PtSSe [R3̄m, No. 166], Rh atom occupying a Pt lattice site, sublattice concentration 1/8 by SOGGA11 (remark: doubtful: it includes the strain energy of another functional's geometry) => substitutional energy -0.22 eV